Simulation summary

Compound & Space group & System & Theory & Result \\
\hline
HfFeIr2 & P4/mmm & - & MACE-MPA-0 (machine-learned potential) & elastic constant C44 115.6 GPa; Poisson's ratio (Hill average) 0.303; longitudinal speed of sound in a polycrystal 4.480 km/s; transverse speed of sound in a polycrystal 2.380 km/s; elastic Debye temperature 319.7 K \\
Mg$_2$ZrTiO$_6$ & R3 & -1.2% (11$\bar{2}$0) biaxial strain & hybrid DFT (HSE06) & computed smallest direct gap 5.282 eV \\